Computed values

| crystal | case | theory | remark | result |
|---|---|---|---|---|
| CHNH2(ads) → CHNH(ads) + H(ads) on Ti5Si3(0001) with mixed Si/Ti termination | - | harmonic transition-state theory on RPBE//rev-vdW-DF2 | its magnetic state may differ from rev-vdW-DF2's; the program warned about an electronic state | log10 of the backward rate constant in s⁻¹ (300 °C, per site at unit coverages) -10.8 |
| reaction Mo((CH3)3CN)(N(CH3)2)* → Mo((CH3)3CN)* + N(CH3)2* on Mo(321) | - | harmonic transition-state theory on r2SCAN+rVV10//rev-vdW-DF2 | the same calculation in rev-vdW-DF2 missed its lab check on barriers | log10 of the backward rate constant in s⁻¹ (300 °C, per site at unit coverages) 2.2 |
| breakdown of CCHCHCHC already adsorbed on Al/Sc-terminated Al3Sc(111) into CHCHCHC* and adsorbed C | - | harmonic transition-state theory on RPBE//rev-vdW-DF2 | an adsorbed atom has sunk below the surface | log10 of the backward rate constant in s⁻¹ (300 °C, per site at unit coverages) 0.1 |
| the reaction CH2NH* → CH2* + NH* on Si-terminated tetragonal WSi2(112) | - | harmonic transition-state theory on RPBE//rev-vdW-DF2 | the surface itself rearranges | log10 of the backward rate constant in s⁻¹ (300 °C, per site at unit coverages) -2.0 |
| the reaction Si2H6* → SiH3SiH2* + H* on Si-terminated C54-TiSi2(111) precovered with 3.7 N(CH3)2 per nm² | 1.36 nm² cell | harmonic transition-state theory on RPBE//rev-vdW-DF2 | the layer rearranges into a higher form than its reference, and a lower one may exist; the barrier may be far too high, as the top wasn't joined to the reactant; no saddle, as the path falls straight to the products | log10 of the backward rate constant in s⁻¹ (300 °C, per site at unit coverages) 0.6; log10 of the reaction probability per collision from the gas (300 °C, if the layer doesn't block it) -22.2 |
| the reaction AlH2F* → AlHF* + H* on Ru(0001) | - | harmonic transition-state theory on RPBE//rev-vdW-DF2 | - | log10 of the backward rate constant in s⁻¹ (300 °C, per site at unit coverages) 12.6; log10 of the reaction probability per collision from the gas (300 °C) 0.0 |
| the reaction Mo(NH2)I4* → Mo(HI)(NH)I3* on Mo/N-terminated β-Mo2N(001) | - | harmonic transition-state theory on r2SCAN+rVV10//rev-vdW-DF2 | the same calculation in rev-vdW-DF2 missed its lab check on barriers; the program warned about an electronic state; only an estimate, as no saddle converged | log10 of the backward rate constant in s⁻¹ (300 °C) 12.8 |
| reaction Co(CH3C(CH2)CH3)Cl* → CoCl* + CH3C(CH2)CH3* on Al/Co-terminated CoAl(110) | - | harmonic transition-state theory on RPBE//rev-vdW-DF2 | the program warned about an electronic state; the saddle has no imaginary mode on a rigid slab | log10 of the backward rate constant in s⁻¹ (300 °C, per site at unit coverages) 0.9 |
| the reaction W(CH3C(CH2)(CH3)N)((CH3)3CN)* → W((CH3)3CN)* + CH3C(CH2)(CH3)N* on W(110) | - | harmonic transition-state theory on r2SCAN+rVV10//rev-vdW-DF2 | the same calculation in rev-vdW-DF2 missed its lab check on barriers; a bond is so stretched that an adsorbate may be little more than its pieces; a ligand is bound by another atom than usual | log10 of the backward rate constant in s⁻¹ (300 °C, per site at unit coverages) 3.1 |
| conversion of molecularly adsorbed N2 to 2 surface-bound N atoms on Si-terminated MoSi2(112) (tetragonal phase, preadsorbed N areal density 9.7 nm⁻²) | slab area 1.24 × 10⁻¹⁴ cm² per cell | harmonic transition-state theory on optB88-vdW//rev-vdW-DF2 | the same calculation in rev-vdW-DF2 missed its lab check on clean surfaces' barriers; the surface itself rearranges; the layer rearranges into a lower form than its reference; the layer has a lower arrangement that the search missed; may include a further rebuilding of the surface | log10 of the backward rate constant in s⁻¹ (300 °C, per site at unit coverages) -2.6 |
| Rh(CO)4(ads) → Rh(CO)3(ads) + CO(ads) on O-covered Rh(111), initial O coverage 4.0 atoms nm⁻² | slab area 1.01 × 10⁻¹⁴ cm² per cell | harmonic transition-state theory on rev-vdW-DF2 | this method missed its lab check on clean surfaces' barriers; the layer rearranges into a higher form than its reference, and a lower one may exist; the search may have missed a lower arrangement of the layer | log10 of the backward rate constant in s⁻¹ (300 °C, per site at unit coverages) 7.5 |
| reaction Co(tmeda)Cl2* → CoCl2* + tmeda* on Co(0001) | tmeda: tetramethylethylenediamine | harmonic transition-state theory on RPBE//rev-vdW-DF2 | a lower path, on which other bonds change too, may exist; the barrier may be far too high, as the path may not begin at the reactant's lowest pose; it probably has a faster way to split; only an estimate, as no saddle converged | log10 of the backward rate constant in s⁻¹ (300 °C, per site at unit coverages) -1.1; log10 of the reaction probability per collision from the gas (300 °C) -20.3 |
| cleavage of Al(C2H5)(CH3)* into Al(C2H5)* and CH3* on γ-TiAl(110) terminated by Al | - | harmonic transition-state theory on RPBE//rev-vdW-DF2 | no saddle, as the path falls straight to the products; a reactant or product has no intact minimum | log10 of the backward rate constant in s⁻¹ (300 °C, per site at unit coverages) 10.0 |
| the reaction Ta(NH2)Br4* → Ta(NH2)Br3* + Br* on N-terminated ε-TaN(10-11) | - | harmonic transition-state theory on r2SCAN+rVV10//rev-vdW-DF2 | the same calculation in rev-vdW-DF2 missed its lab check on barriers; no saddle, as the path falls straight to the products; a reactant or product has no intact minimum | log10 of the backward rate constant in s⁻¹ (300 °C, per site at unit coverages) -4.3 |
| Al(CH3)3F(ads) → Al(CH3)3(ads) + F(ads) on IrAl(110) with mixed Al/Ir termination | - | harmonic transition-state theory on rev-vdW-DF2 | this method missed its lab check on barriers; a bond is so stretched that an adsorbate may be little more than its pieces | log10 of the backward rate constant in s⁻¹ (300 °C, per site at unit coverages) 2.4 |
| splitting of chemisorbed SiH2I into adsorbed SiH2 and an iodine adatom on Si-terminated NbSi2(10-12) | - | harmonic transition-state theory on optB88-vdW//rev-vdW-DF2 | the same calculation in rev-vdW-DF2 missed its lab check on barriers; the saddle has no imaginary mode on a rigid slab | log10 of the backward rate constant in s⁻¹ (300 °C, per site at unit coverages) 8.0 |
| AlH(CH3)* → AlH* + CH3* on Al/Rh-terminated RhAl(110) | - | harmonic transition-state theory on rev-vdW-DF2 | this method missed its lab check on barriers; the barrier may be far too high, as the path may not begin at the reactant's lowest pose | log10 of the backward rate constant in s⁻¹ (300 °C, per site at unit coverages) 8.7 |
| the reaction CH3NH* → CH3* + NH* on Sc/Si-terminated ScSi(010) (axes c < a < b) | - | harmonic transition-state theory on RPBE//rev-vdW-DF2 | the program warned about an electronic state | log10 of the backward rate constant in s⁻¹ (300 °C, per site at unit coverages) -2.3 |
| CH3CH2CH3* → CH3CH2CH2* + H* on Ru/Si-terminated RuSi(110) with the CsCl structure | - | harmonic transition-state theory on RPBE//rev-vdW-DF2 | - | log10 of the backward rate constant in s⁻¹ (300 °C, per site at unit coverages) 8.8; log10 of the reaction probability per collision from the gas (300 °C) -16.8 |
| reaction Cu(cyclo[CH2CH2CHCHCH2CHCHCH])* → Cu* + cyclo[CH2CH2CHCHCH2CHCHCH]* on Al-terminated θ-CuAl2(001) | - | harmonic transition-state theory on RPBE//rev-vdW-DF2 | the surface itself rearranges; the saddle has no imaginary mode on a rigid slab | log10 of the backward rate constant in s⁻¹ (300 °C, per site at unit coverages) 10.3 |
| iodine abstraction by the Si-terminated CoSi2(111) surface (SiI3N(C(CH3)(NCH(CH3)2))(CH(CH3)2)* → SiI2N(C(CH3)(NCH(CH3)2))(CH(CH3)2)* + I*) | - | harmonic transition-state theory on optB88-vdW//rev-vdW-DF2 | the same calculation in rev-vdW-DF2 missed its lab check on barriers | log10 of the backward rate constant in s⁻¹ (300 °C, per site at unit coverages) -5.8; log10 of the reaction probability per collision from the gas (300 °C) -3.5 |
| conversion of adsorbed Al(CH3)2 and adsorbed RuCl4 into adsorbed Al(CH3)2Cl and adsorbed RuCl3 on Al-terminated RuAl(100) | - | harmonic transition-state theory on rev-vdW-DF2 | this method missed its lab check on barriers; a bond is so stretched that an adsorbate may be little more than its pieces | log10 of the backward rate constant in s⁻¹ (300 °C, per site at unit coverages) 4.4 |
| the reaction SiI3* → SiI2* + I* on Ni/Si-terminated NiSi(111) | - | harmonic transition-state theory on RPBE//rev-vdW-DF2 | the surface itself rearranges; a bond is so stretched that an adsorbate may be little more than its pieces | log10 of the backward rate constant in s⁻¹ (300 °C, per site at unit coverages) 4.8 |
| reaction Al(Me-amd)(CH3)2* → Al(CH3)2* + Me-amd* on Ni(111) | Me-amd: N,N'-dimethylacetamidinate | harmonic transition-state theory on RPBE//rev-vdW-DF2 | - | log10 of the backward rate constant in s⁻¹ (300 °C, per site at unit coverages) 9.0; log10 of the reaction probability per collision from the gas (300 °C) -15.1 |